DFT results

Within PBEsol on HSE06 geometries, the lithium–indium complex (LiGa–InGa) in GaN (gallium nitride) (charge -1, spin 1/2, about Cs symmetry, nucleus: In with 4 N at 2.08 to 2.13 Å, part of the defect, 5.05 Å from the atom with the most spin) is found to have a quadrupole coupling eQVzz/h of ¹¹⁵In of -94.9 MHz and a net spin on the atom (in its Voronoi cell) of 0.005 electrons. Within r²SCAN+rVV10, the reaction Si-Si + HCl → Si-Cl + H-Si of one molecule with one Si-Si bond in silicon-rich a-SiN:H ([H] = 13 at.%, cell composition Si₅₂N₅₆H₁₆) (site-averaged over 3 representative bonds) (remark: barely checked against measurements; the glass is a bond-switching model; probably about 0.2 eV too low, to judge by coupled cluster on molecules; many such bonds gave no path; at some sites the attacked bond doesn't fully break) is found to have a transition-state energy (relative to the free gas and the empty glass) of 2.50 eV and an activation barrier (from the molecule's lowest state beside the bond) of 0.63 eV. the elementary step SiBrN(CH₃)₂* + * → N(CH₃)₂* + SiBr* on Si-terminated Mo₅Si₃(110) was studied in r²SCAN+rVV10//rev-vdW-DF2 (remark: not checked against measurements), where its reaction energy (each species adsorbed separately) equals -0.38 eV. The recoil ejection of AlF from the surface of α-Al₂O₃(0001) slab with O exchanged for 2 F at a density of 5.1 per nm², starting from the clean surface (16.07 eV outward normal kick, whole AlF moiety with shared ligands, anchored by 2 Al-O, 2 Al-F and 1 F-Al bonds, Al 1.70 Å below the highest atom, 1.37 nm² cell, 0 K, 1 trajectory) was studied in r²SCAN molecular dynamics, where its gain in potential energy (at 6.69 fs) equals 2.67 eV, its gain in potential energy (at 14.1 fs) equals 5.73 eV, its gain in potential energy (at 24.62 fs) equals 8.76 eV, its gain in potential energy (at 35.84 fs) equals 10.23 eV, its gain in potential energy (at 49.77 fs) equals 10.13 eV and its gain in potential energy (at 63.32 fs) equals 10.55 eV. Within LAK with a full core hole on r²SCAN geometries, an O atom (neighbours In at 2.08 Å (which has 6 O), In at 2.08 Å (6 O), In at 2.13 Å (5 O)) in a-In–Ga–Zn–O with cation ratio In:Ga:Zn = 4:1:1 (quenched, defect-free, sample ID 5, 1 eV broadening applied, energy calibrant: measured ZnO peak) (remark: not checked against measurements; a learned potential made the glass) is found to have a peak cross-section of the O K-edge absorption (1st of 2 peaks) of 1.05 Mb and a peak cross-section of the O K-edge absorption (2nd of 2 peaks) of 0.78 Mb. Within B2GP-PLYP-D3(BJ)//ωB97X-D3(BJ), the gas-phase dissociative electron attachment e⁻ + P(OH)(OiPr)2 → P(OH)(OiPr)⁻ (as loosely held pieces) + OiPr (remark: not checked against measurements; a ground state's spin is unsure) is found to have a thermochemical threshold energy at 0 K of 3.43 eV. the reaction Rh(CH2CHCHCH2)(Cp)* + H* → Rh(CH2CHCHCH2)* + CpH* on Rh(100) was studied in harmonic transition-state theory on RPBE//rev-vdW-DF2 (remark: an adsorbate's ring lies on the surface, and has nearly left its metal; the saddle is only one stage's, and another may be higher; DFT didn't follow the whole path), where its log10 of the forward rate constant in s⁻¹ (200 °C, per site at unit coverages) equals 3.5, its log10 of the forward rate constant in s⁻¹ (300 °C, per site at unit coverages) equals 5.1 and its log10 of the forward rate constant in s⁻¹ (400 °C, per site at unit coverages) equals 6.2. Within DFT (r2SCAN), a Zn atom (bonded to 4 O; 3.62 Å from the defect) at two interstitial H from a split H2 (charge 0; as one H on metal and a hydroxyl; the metals nearest to either H are Zn at 1.6 Å, In at 2.7 Å, In at 2.8 Å, Zn at 2.8 Å and In at 3.1 Å) in a-In–Ga–Zn–O with cation ratio In:Ga:Zn = 2:1:2 (remark: such values missed their lab check; a learned potential made the glass) is found to have a quadrupole coupling C_Q of ⁶⁷Zn of -20.0 MHz and a field-gradient asymmetry η of 0.30. The nitrogen–hafnium complex (NO–HfZr) in monoclinic zirconia (space group P2₁/c) (charge 0, spin 1/2, on the O site with 3 Zr at a mean 2.09 Å, about C1 symmetry, nucleus: Hf with 6 O at 2.04 to 2.24 Å and 1 N at 2.11 Å, part of the defect, 2.11 Å from the atom with the most spin) was studied in PBEsol on HSE06 geometries (remark: this charge is never the stable one), where its net spin on the atom (in its Voronoi cell) equals -0.002 electrons. Cr on Ta's site in TaN (space group P-6m2) (rich limits set by the pure elements or spontaneous vacancies, ignoring other compounds) was studied in DFT (r2SCAN) (remark: not checked against measurements), where its solution energy (Ta-rich, Cr from bulk Cr) equals 2.08 eV and its solution energy (N-rich, Cr from bulk Cr) equals -0.57 eV. An O atom (neighbours Ga at 1.88 Å (which has 5 O), In at 2.03 Å (4 O), In at 2.28 Å (6 O), In at 2.31 Å (6 O); 3.87 Å from the defect) at an O vacancy (charge +2; the missing O was bonded to 2 In and 1 Ga; nearest metals Ga at 2.0 Å, In at 2.0 Å, In at 2.5 Å, In at 3.4 Å and In at 3.4 Å) in amorphous In-Ga oxide (In:Ga = 2:1) was studied in HSE06 on r²SCAN geometries (remark: such values missed their lab check; a learned potential made the glass), where its quadrupole coupling C_Q of ¹⁷O equals -3.24 MHz and its field-gradient asymmetry η equals 0.42. Antisite nitrogen on the boron sublattice (NB) in h-boron nitride (at the measured lattice, charge +1, spin 1/2, about D3h symmetry, nucleus: N with 1 N at 1.38 Å and 2 B at 1.48 Å, 1.38 Å from the atom with the most spin, mean of 3 alike) was studied in hybrid DFT (HSE06), where its principal ¹⁴N hyperfine value (smallest in size) equals -5.30 MHz, its principal ¹⁴N hyperfine value (middle in size) equals -5.61 MHz, its principal ¹⁴N hyperfine value (largest in size) equals 15.2 MHz and its core-polarization part of the isotropic ¹⁴N hyperfine coupling equals -5.85 MHz. Within PBEsol on r²SCAN+rVV10 geometries, perovskite KTaO3 ((111) film at 0% biaxial strain, space group Pm-3m, pseudocubic axes a ≤ b ≤ c) (remark: this method missed its lab check) is found to have an optical permittivity along a of 5.46, an optical permittivity along b of 5.46 and an optical permittivity along c of 5.46. Within r²SCAN+rVV10, the reaction 1/2 F2(g) → F(surface) on bare Ir(100) following fluorine adsorption, 3.4 × 10¹⁴ cm⁻² F added (cell area 1.18 nm²) (remark: this method missed its lab check) is found to have a mean reaction energy (from zero up to this coverage) of -3.07 eV and a mean reaction energy (from 0.9 per nm² up to this coverage) of -3.10 eV. Within transition-state theory with Eckart tunneling on r²SCAN-D4//ωB97X-D3(BJ), the gas-phase abstraction Ir(acac)3 + H → Ir(CH3C(O)CHC(CH2)O)(acac)2 + H2 (acac: acetylacetonate) (remark: not checked against measurements) is found to have a log10 of the rate constant in cm³ molecule⁻¹ s⁻¹ (100 °C, high-pressure limit) of -10.2, a log10 of the rate constant in cm³ molecule⁻¹ s⁻¹ (200 °C, high-pressure limit) of -10.2, a log10 of the rate constant in cm³ molecule⁻¹ s⁻¹ (300 °C, high-pressure limit) of -10.1 and a log10 of the rate constant in cm³ molecule⁻¹ s⁻¹ (400 °C, high-pressure limit) of -10.0. the reactant complex of the gas-phase protolysis SiH3N(CH3)2 + CH3C(O)OH → SiH2(N(CH3)2)(OC(CH3)(O)) + H2 (spin-zero state) was studied in ωB97X-D3(BJ), where its H-H distance (bond that the reaction forms) equals 3.12 Å and its H-H Mayer bond order (bond that the reaction forms) equals 0.00. An O atom (bonded to 1 H at 0.96 Å, 1 Ga at 2.17 Å, 1 Zn at 2.19 Å and 1 In at 2.28 Å; bonded to the added H; 1.0 Å into the amorphous InGaZnO4 from the interface) at an O vacancy with added H and F (charge +2; 0.1 Å into the amorphous Al2O3 from the interface) in a stack of all-amorphous Al₂O₃-on-InGaZnO₄ stack was studied in hybrid DFT (HSE06) (remark: one small model of the interface; includes a wider rearrangement of the stack), where its intrinsic-atomic-orbital (IAO) charge of O (ground state) equals -0.81 e. The (332) surface of cubic TiN (titanium nitride) (space group Fm3̄m) (Ti-terminated (111) terraces with unreconstructed steps, PBEsol-preferred edge termination at μ halfway between the pure-element limits, least-coordinated atom Ti with 3 neighbours, N-rich by 0.67 atoms per period relative to bulk plus terraces) was studied in RPBE on rescaled PBEsol geometries (remark: not checked against measurements), where its surface energy (chemical potentials midway between the pure elements' limits) equals 2.90 J/m2. The scandium–carbon complex (ScHf–CO) in monoclinic hafnium oxide (global-minimum configuration found for each charge state) was studied in DFT (r2SCAN) (remark: the supercell may bias an open shell's anisotropy; not checked against measurements), where its lowest principal value of the elastic dipole (positive if it expands the crystal) (charge +2, Fermi level at the valence band top) equals -7.8 eV, its middle principal value of the elastic dipole (positive if it expands the crystal) (charge +2, Fermi level at the valence band top) equals 0.5 eV and its highest principal value of the elastic dipole (positive if it expands the crystal) (charge +2, Fermi level at the valence band top) equals 3.1 eV. O interstitial near the amorphous ZrO₂/amorphous SiO₂ interface (host a-ZrO₂, depth from interface 1: 0.8 Å, bonded neighbors: 2 O at q = +2, 3 Zr at q = -2, Fermi level: VBM of a-ZrO₂, reservoir: O₂ molecules) was studied in hybrid DFT (HSE06) (remark: one site in one model; the defect moves or rebonds away from this site; not checked against measurements), where its formation energy (charge 0) equals 1.04 eV. F-43m SiGe containing 3.7×10²⁰ cm⁻³ of Cd_Si defects (1.56% of Si sites) (ordered-alloy model without spin-orbit coupling, periodic arrangement of neutral dopant atoms, undoped bulk r2SCAN cell dimensions) was studied in TASK on r²SCAN geometries (remark: not checked against measurements; its carriers are neither clearly free nor bound; the valence band edge is ill-defined), where its calculated mean energy of the majority-spin impurity band in the gap (above the valence band edge) equals 0.10 eV, its calculated bottom of the majority-spin impurity band in the gap (above the valence band edge) equals 0.01 eV, its calculated top of the majority-spin impurity band in the gap (above the valence band edge) equals 0.27 eV, its filling of the majority-spin impurity band in the gap equals 48 %, its share on Cd of the majority-spin impurity band in the gap equals 11 % and its share on Cd's neighbors of the majority-spin impurity band in the gap equals 27 %. the reaction CoO(Cp)* → Co(Cp)* + O* on Co(0001) was studied in r²SCAN+rVV10//rev-vdW-DF2 (remark: the same calculation in rev-vdW-DF2 missed its lab check; its magnetic state may differ from rev-vdW-DF2's), where its activation barrier from the adsorbed reactant equals 0.55 eV. Within HSE06 on r²SCAN geometries, an In atom (bonded to 5 O and 1 H; to 6 O without the defect; 2.02 Å from the defect) at an O vacancy with one H 4.3 Å away (charge -1; as H on metal; the missing O was bonded to 2 In and 2 Zn; the metals nearest to the vacant site are In at 1.7 Å, Zn at 1.9 Å, Zn at 2.0 Å, Zn at 2.6 Å and Zn at 3.3 Å) in a-In–Ga–Zn–O with cation ratio In:Ga:Zn = 1:1:2 (remark: such values missed their lab check, which had only other elements; a learned potential made the glass; it may ionize in a larger cell; metals trap two of the electrons, and in HSE06 such forms are almost never as stable as charge +1; includes a lasting rearrangement of the glass) is found to have a quadrupole coupling C_Q of ¹¹⁵In of 208 MHz. Within ωB97M-V with measured sublimation enthalpies, the reaction of WCl₆ gas with 3 CH₃CH(CH₃)OH gas to form solid tungsten, 3 CH₃C(CH₃)O(g) and 6 HCl(g) (remark: this method missed its lab check) is found to have a reaction enthalpy at 298 K of 1.32 eV.